With DFT (LDA), we obtain for wurtzite ZnS alloyed with Cd at 33.3% of the cation sites (stress-free, one quasi-random Zn32Cd16S48 cell) (remark: not checked against measurements) a cell length a of 3.847 Å and a c-axis lattice parameter of 6.306 Å. Calculations on a Ga vacancy near the interface of HfO2 on GaAs(110) (1.1 Å into the GaAs from interface 2, the lower (110) face of GaAs against HfO2, at a site bonded to 3 As + 1 O) with HISS (remark: one site in one model; shallow levels aren't counted; includes a wider rearrangement of the stack; the defect moves or rebonds away from this site) yield a stable charge state q at EF = EV (GaAs) of 0.00 e and a q (EF at GaAs CBM) of -3 e. With r²SCAN+rVV10, we obtain for a surface Al atom (bonded to 3 O, and to C of the adsorbate; 0.1 Å below the adsorbate-free surface's top heavy atom) beside reacted InMe3 (split into C2H6In (on O) and CH3 (on Al)) on clean amorphous Al2O3 surface (coverage 0.90 per nm²) (remark: one small patch, and a learned potential made the glass; other products may be lower) a minimum Al–O bond length of 1.76 Å, a max. Al-O bond distance of 1.83 Å and a bond length between surface Al and adsorbate C of 1.97 Å. With r²SCAN with semicore states, we obtain for an In atom (bonded to 4 O at 2.05 to 2.10 Å) in amorphous mixed oxide of indium, gallium and zinc in the atomic proportions 3:1:1 (defect-free, quenched sample 5) (remark: such values missed their lab check, which had only other elements; a learned potential made the glass) a C_Q(¹¹⁵In) of 250 MHz. With rev-vdW-DF2 on r²SCAN+rVV10 geometries, we obtain for the reaction La-O + H2 → La-H + H-O of one molecule with one La-O bond in LaAlO3 in the amorphous state (at one 2.5 Å bond picked as typical, with the attacked La bonded to 8 O, and the leaving O to 1 Al and 3 La at angles of 92°, 98° and 104° to the bond) (remark: not checked against measurements; a learned potential made the glass; other bonds change too; the search is unsure in glasses with a metal; includes a lasting rearrangement of the glass) a pre-reaction complex (PRC) formation energy from the free gas molecule and the empty glass host of 0.96 eV. Calculations on a substitutional B impurity paired with a substitutional Be impurity in diamond (C) (in its lowest form at each charge) with hybrid DFT (HSE06) (remark: the pair may not be bound) yield a minimum principal component of the elastic dipole tensor, charge state -2, Fermi level at the valence band maximum (positive for expansion) of 10.4 eV, an intermediate principal value of the elastic dipole tensor (positive = expansive) for charge state -2, Fermi level at the VBM of 20.6 eV and a largest principal value of the elastic dipole tensor in charge state -2 with the Fermi level at the VBM (positive for lattice expansion) of 20.6 eV. Calculations on an interstitial C atom in β-Ga2O3 in C2/m, #12 with G0W0@r²SCAN + r²SCAN relaxation energies (remark: a lower state may be missing; the host's gap may be too narrow; not converged with the cell's size; not checked against measurements) yield an E(0/1-) - E_VBM of 4.15 eV and an E(1-/2-) - E_VBM of 4.03 eV. With rev-vdW-DF2, we obtain for 5L WS2 (AbA/CaC/AbA/BaB/AcA) (sites lettered from the bottom, anions in capitals) (remark: not checked against measurements; this method probably binds layers somewhat too strongly) a layer-layer binding energy per vdW interface of 22.62 meV Å⁻². With DFT (r2SCAN), we obtain for a Zn atom (bonded to 4 O; 3.95 Å from the defect) at an O vacancy (charge 0; the missing O was bonded to 1 Ga and 3 Zn; nearest metals Zn at 1.4 Å, Zn at 1.8 Å, Zn at 1.9 Å, Ga at 3.0 Å and Zn at 3.4 Å) in amorphous ternary oxide containing gallium and zinc in a mole ratio of 1 to 5 (remark: not checked against measurements; a learned potential made the glass; includes a lasting rearrangement of the glass; with the core hole its sign may differ) an initial-state Zn 1s core-level binding energy shift relative to the Zn average in the defect-free film of 0.00 eV and a change in the atom's initial-state Zn 1s binding energy on introducing the defect of -0.15 eV. With transition-state theory on rev-vdW-DF2//r²SCAN+rVV10, we obtain for the ligand transfer Cl* + HI → I* + HCl, which hands I to a top Cu atom (originally bonded to 3 Cl) on CuCl (110) (1.60 nm² cell) (remark: r2SCAN+rVV10 missed its lab check on barriers; a lower path may exist; the whole slab distorted, so it may not be the real surface) a log10 of the rate in s⁻¹ at which a free site reacts over the barrier with the gas at 1 Torr, 150 °C of 3.3, a log10 of the rate in s⁻¹ at which a free site reacts over the barrier with the gas at 1 Torr, 250 °C of 3.0, a log10 of the rate in s⁻¹ at which a free site reacts over the barrier with the gas at 1 Torr, 350 °C of 2.8, a log10 of the surface reaction rate constant in s⁻¹ at 150 °C, from the adsorbed state of 9.5, a log10 of the surface reaction rate constant in s⁻¹ at 250 °C, from the adsorbed state of 9.9 and a log10 of the surface reaction rate constant in s⁻¹ at 350 °C, from the adsorbed state of 10.2. With RPBE ΔSCF on r²SCAN+rVV10 geometries, we obtain for a surface Pt atom (bonded to 9 Pt, and to Si of the adsorbate; 0.2 Å above the adsorbate-free surface's top heavy atom) beside reacted SiMe3(NHSiMe3) (split into C5H16NSi2 (on Pt) and CH3 (on Pt)) on bare Pt(111) slab (coverage 0.94 per nm²) (remark: its lab check passed, but had no case like this; other products may be lower) a Pt 4f7/2 core-level binding energy relative to EF (calibrated against one experimental peak) of 71.41 eV and a Pt 4f7/2 CLS relative to the substrate component of 0.35 eV. With r²SCAN on HSE06 geometries, we obtain for Cl on O's site next to Y on Zr's site in monoclinic ZrO2 in P21/c (charge +1, spin 1/2, on the O site with 3 Zr at a mean 2.09 Å, about C1 symmetry, nucleus: O with 3 Zr at 2.04 to 2.18 Å, 2.65 Å from the atom with the most spin) (remark: this charge is never the stable one) a CQ(¹⁷O) of -1.02 MHz and a spin-up minus spin-down electron count in the atom's Voronoi cell of 0.062 electrons. With DFT (PBEsol), we obtain for the band of the antisymmetric N-H stretch of NH2 bonded to N and Rh (one mode per cell) at the reacting site after the step N2H4 → NHNH2* + H* (N2H4 dissociates at a bond to H) on bare rhodium (111) substrate (1.0 nm² cell) (remark: such values missed their lab check in r2SCAN+rVV10; the product may have lower forms) a ν̃_harm of 3370 cm-1. Calculations on the second intermediate in the aqueous cleavage of the Si-N bond of Si(OSiH3)(NH2)2-NHSiH3 (a cluster model of silicon oxynitride) by HF with HCl (3 further explicit waters, etchant at 1 mol/L, its parts already together, associative path; at this point: adduct) with ωB97M-V/SMD//B3LYP-D4 yield a WBI of the Si–N bond to the leaving group of 0.67, an intrinsic atomic orbital (IAO) charge on the Si center of 1.79 e, an IAO-derived partial atomic charge on the N being displaced of -1.20 e and a Wiberg index of the Si–F bond just formed of 0.50. Calculations on a neutral Si-site vacancy in NiSi2 in Fm-3m, #225 (removed Si referred to the pure element) with DFT (r2SCAN) (remark: not checked against measurements) yield a formation enthalpy of 0.2 eV. Calculations on the reaction Hf(NH3)Cp2Cl* → HfCp2Cl* + NH3* on Hf/N-terminated HfN(100) with harmonic transition-state theory on RPBE//rev-vdW-DF2 yield a log10 of the forward rate constant in s⁻¹ at 200 °C of 5.5, a log10 of the forward rate constant in s⁻¹ at 300 °C of 6.9, a log10 of the forward rate constant in s⁻¹ at 400 °C of 7.9 and a log10 of the reverse rate constant in s⁻¹ at 300 °C, per site at unit coverages of 1.6.